{"compound": "tetragonal Ta2NbRu2Cu", "space_group": "P4mm, #99", "method": "PET-OMat-S (machine-learned potential)", "remark": "doubtful: it relaxed to a cell whose proportions differ from the given one's by over 8%", "c44 [GPa]": 82.39, "νH": 0.381, "speed of sound (longitudinal, polycrystalline) [km s⁻¹]": 4.773, "polycrystalline transverse sound velocity [km s⁻¹]": 2.090, "Debye characteristic temperature from elastic data [K]": 280.4}
{"compound": "hexagonal FrScTe2", "space_group": "P6_3/mmc, #194", "method": "PET-MAD-S 1.6 (machine-learned potential)", "c44 [GPa]": 16.04, "νH": 0.257, "speed of sound (longitudinal, polycrystalline) [km s⁻¹]": 3.005, "polycrystalline transverse sound velocity [km s⁻¹]": 1.718, "Debye characteristic temperature from elastic data [K]": 170.9}
{"compound": "Hf3In3Al2", "space_group": "P-62m", "method": "SevenNet-l3i5 (machine-learned potential)", "remark": "doubtful: it relaxed to a cell whose proportions differ from the given one's by over 8%", "c44 [GPa]": 48.45, "νH": 0.380, "speed of sound (longitudinal, polycrystalline) [km s⁻¹]": 3.628, "polycrystalline transverse sound velocity [km s⁻¹]": 1.596, "Debye characteristic temperature from elastic data [K]": 195.4}
{"compound": "SrCaTi2N4", "space_group": "P4mm", "method": "PET-OMAD-S (machine-learned potential)", "c44 [GPa]": 59.00, "νH": 0.316}
{"compound": "trigonal Hf4ZrS6Se4", "space_group": "P3m1, #156", "method": "PET-MAD-S 1.6+D3(BJ) (machine-learned potential)", "c44 [GPa]": 8.27, "νH": 0.237}
{"compound": "rhombohedral MgHgZn2S4", "space_group": "R3m, #160", "method": "PET-OMat-S (machine-learned potential)", "c44 [GPa]": 20.58, "νH": 0.322, "speed of sound (longitudinal, polycrystalline) [km s⁻¹]": 4.505, "polycrystalline transverse sound velocity [km s⁻¹]": 2.308, "Debye characteristic temperature from elastic data [K]": 272.6}
{"compound": "tetragonal BaPtGa3", "space_group": "I4mm, #107", "method": "SevenNet-l3i5 (machine-learned potential)", "c44 [GPa]": 17.59, "νH": 0.371, "speed of sound (longitudinal, polycrystalline) [km s⁻¹]": 3.112, "polycrystalline transverse sound velocity [km s⁻¹]": 1.407, "Debye characteristic temperature from elastic data [K]": 166.7}
{"compound": "tetragonal HfZrBi", "space_group": "I4/mmm, #139", "method": "PET-OMAD-S (machine-learned potential)", "c44 [GPa]": 14.48, "νH": 0.376, "speed of sound (longitudinal, polycrystalline) [km s⁻¹]": 3.445, "polycrystalline transverse sound velocity [km s⁻¹]": 1.533, "Debye characteristic temperature from elastic data [K]": 181.4}
{"compound": "tetragonal NaHg2GaS4", "space_group": "I-42m, #121", "method": "PET-OMat-S (machine-learned potential)", "c44 [GPa]": 21.42, "νH": 0.366, "speed of sound (longitudinal, polycrystalline) [km s⁻¹]": 3.458, "polycrystalline transverse sound velocity [km s⁻¹]": 1.588, "Debye characteristic temperature from elastic data [K]": 181.2}
{"compound": "trigonal Nb4W3Mo2", "space_group": "P-3m1, #164", "method": "PET-OMAD-S (machine-learned potential)", "c44 [GPa]": 83.49, "νH": 0.347, "speed of sound (longitudinal, polycrystalline) [km s⁻¹]": 5.023, "polycrystalline transverse sound velocity [km s⁻¹]": 2.434, "Debye characteristic temperature from elastic data [K]": 320.8}
{"compound": "Ga2Al4P3As3", "space_group": "P3m1", "method": "GFN1-xTB (tight binding)", "c44 [GPa]": 26.69, "νH": 0.286, "empirically estimated Vickers hardness [GPa]": 5.030, "speed of sound (longitudinal, polycrystalline) [km s⁻¹]": 5.582, "polycrystalline transverse sound velocity [km s⁻¹]": 3.058, "Debye characteristic temperature from elastic data [K]": 362.5}
{"compound": "tetragonal Zr4RuCu", "space_group": "P4/mmm, #123", "method": "SevenNet-0 (machine-learned potential)", "c44 [GPa]": 11.73, "νH": 0.433, "speed of sound (longitudinal, polycrystalline) [km s⁻¹]": 4.155, "polycrystalline transverse sound velocity [km s⁻¹]": 1.432, "Debye characteristic temperature from elastic data [K]": 179.6}
{"compound": "tetragonal ZrPt2Cu", "space_group": "I4/mmm, #139", "method": "PET-OMAD-S (machine-learned potential)", "c44 [GPa]": 91.94, "νH": 0.331, "speed of sound (longitudinal, polycrystalline) [km s⁻¹]": 4.474, "polycrystalline transverse sound velocity [km s⁻¹]": 2.250, "Debye characteristic temperature from elastic data [K]": 302.1}
{"compound": "trigonal Zr2Cu4ZnAl", "space_group": "P-3m1, #164", "method": "PET-OMat-S (machine-learned potential)", "c44 [GPa]": 54.65, "νH": 0.301, "speed of sound (longitudinal, polycrystalline) [km s⁻¹]": 5.272, "polycrystalline transverse sound velocity [km s⁻¹]": 2.812, "Debye characteristic temperature from elastic data [K]": 375.5}
{"compound": "trigonal RbAgTiF6", "space_group": "P312, #149", "method": "SevenNet-l3i5+D3(BJ) (machine-learned potential)", "c44 [GPa]": 10.96, "νH": 0.346, "speed of sound (longitudinal, polycrystalline) [km s⁻¹]": 3.044, "polycrystalline transverse sound velocity [km s⁻¹]": 1.477, "Debye characteristic temperature from elastic data [K]": 185.9}
{"compound": "rhombohedral cadmium germanium nitride", "space_group": "R-3m, #166", "method": "PBEsol", "c44 [GPa]": -13.95}
{"compound": "trigonal Pb2SnS2Te", "space_group": "P-3m1, #164", "method": "PBEsol", "c44 [GPa]": 49.54, "νH": 0.261, "speed of sound (longitudinal, polycrystalline) [km s⁻¹]": 3.602, "polycrystalline transverse sound velocity [km s⁻¹]": 2.049, "Debye characteristic temperature from elastic data [K]": 225.3}
{"compound": "trigonal InGa3P3Sb", "space_group": "P3m1, #156", "method": "optPBE-vdW", "c44 [GPa]": 28.37, "νH": 0.258, "empirically estimated Vickers hardness [GPa]": 5.044, "speed of sound (longitudinal, polycrystalline) [km s⁻¹]": 4.761, "polycrystalline transverse sound velocity [km s⁻¹]": 2.719, "Debye characteristic temperature from elastic data [K]": 308.7}
{"compound": "tetragonal LaCuP2", "space_group": "I-4m2, #119", "method": "PET-OMat-S (machine-learned potential)", "c44 [GPa]": 68.61, "νH": 0.221, "speed of sound (longitudinal, polycrystalline) [km s⁻¹]": 5.401, "polycrystalline transverse sound velocity [km s⁻¹]": 3.232, "Debye characteristic temperature from elastic data [K]": 395.9}
{"compound": "tetragonal Y2Ag3", "space_group": "I4/mmm, #139", "method": "SevenNet-0 (machine-learned potential)", "c44 [GPa]": 23.01, "νH": 0.375, "speed of sound (longitudinal, polycrystalline) [km s⁻¹]": 3.606, "polycrystalline transverse sound velocity [km s⁻¹]": 1.612, "Debye characteristic temperature from elastic data [K]": 190.9}
{"compound": "tetragonal AgGaGeO4", "space_group": "I-4, #82", "method": "MACE-MPA-0 (machine-learned potential)", "c44 [GPa]": 23.96, "νH": 0.331, "speed of sound (longitudinal, polycrystalline) [km s⁻¹]": 4.188, "polycrystalline transverse sound velocity [km s⁻¹]": 2.104, "Debye characteristic temperature from elastic data [K]": 281.5}
{"compound": "rhombohedral Ba3Zn3AsP2H3", "space_group": "R3, #146", "method": "MACE-MPA-0 (machine-learned potential)", "c44 [GPa]": 40.15, "νH": 0.239, "speed of sound (longitudinal, polycrystalline) [km s⁻¹]": 4.287, "polycrystalline transverse sound velocity [km s⁻¹]": 2.511, "Debye characteristic temperature from elastic data [K]": 303.9}
{"compound": "hexagonal CsBeP", "space_group": "P-6m2, #187", "method": "PET-MAD-S 1.6 (machine-learned potential)", "c44 [GPa]": 20.93, "νH": 0.198, "speed of sound (longitudinal, polycrystalline) [km s⁻¹]": 4.779, "polycrystalline transverse sound velocity [km s⁻¹]": 2.933, "Debye characteristic temperature from elastic data [K]": 333.9}
{"compound": "trigonal Hg2Cd4S3Se3", "space_group": "P3m1, #156", "method": "SOGGA", "c44 [GPa]": 12.87, "νH": 0.379, "speed of sound (longitudinal, polycrystalline) [km s⁻¹]": 3.536, "polycrystalline transverse sound velocity [km s⁻¹]": 1.561, "Debye characteristic temperature from elastic data [K]": 176.2}
{"compound": "rhombohedral Nb3Mo4", "space_group": "R3m, #160", "method": "MACE-MPA-0 (machine-learned potential)", "c44 [GPa]": 122.0, "νH": 0.363, "speed of sound (longitudinal, polycrystalline) [km s⁻¹]": 6.317, "polycrystalline transverse sound velocity [km s⁻¹]": 2.929, "Debye characteristic temperature from elastic data [K]": 384.5}
{"compound": "TaNbSi2C4", "space_group": "P3m1", "method": "PET-OMat-S (machine-learned potential)", "c44 [GPa]": 44.19, "νH": 0.311, "speed of sound (longitudinal, polycrystalline) [km s⁻¹]": 6.830, "polycrystalline transverse sound velocity [km s⁻¹]": 3.577, "Debye characteristic temperature from elastic data [K]": 514.2}
{"compound": "Zn5S4Se", "space_group": "R3m", "method": "MACE-MPA-0 (machine-learned potential)", "c44 [GPa]": 26.00, "νH": 0.305, "speed of sound (longitudinal, polycrystalline) [km s⁻¹]": 5.028, "polycrystalline transverse sound velocity [km s⁻¹]": 2.662, "Debye characteristic temperature from elastic data [K]": 321.7}
{"compound": "rhombohedral In7P2Sb5", "space_group": "R3m, #160", "method": "PBEsol", "c44 [GPa]": 19.65, "νH": 0.301, "empirically estimated Vickers hardness [GPa]": 3.256, "speed of sound (longitudinal, polycrystalline) [km s⁻¹]": 3.716, "polycrystalline transverse sound velocity [km s⁻¹]": 1.983, "Debye characteristic temperature from elastic data [K]": 208.0}
{"compound": "MgScYAl", "space_group": "F-43m", "method": "PBEsol", "c44 [GPa]": 68.02, "νH": 0.237, "speed of sound (longitudinal, polycrystalline) [km s⁻¹]": 5.772, "polycrystalline transverse sound velocity [km s⁻¹]": 3.390, "Debye characteristic temperature from elastic data [K]": 398.1}
{"compound": "In5N2P2As", "space_group": "R3m", "method": "MACE-MPA-0 (machine-learned potential)", "c44 [GPa]": 22.18, "νH": 0.334, "empirically estimated Vickers hardness [GPa]": 3.919, "speed of sound (longitudinal, polycrystalline) [km s⁻¹]": 4.383, "polycrystalline transverse sound velocity [km s⁻¹]": 2.189, "Debye characteristic temperature from elastic data [K]": 258.4}
{"compound": "tetragonal NbCu", "space_group": "P4/mmm, #123", "method": "PET-OMat-S (machine-learned potential)", "c44 [GPa]": 80.35, "νH": 0.365, "speed of sound (longitudinal, polycrystalline) [km s⁻¹]": 4.740, "polycrystalline transverse sound velocity [km s⁻¹]": 2.184, "Debye characteristic temperature from elastic data [K]": 295.9}
{"compound": "AuGaS2", "space_group": "R-3m", "method": "MACE-MPA-0 (machine-learned potential)", "c44 [GPa]": 14.64, "νH": 0.353}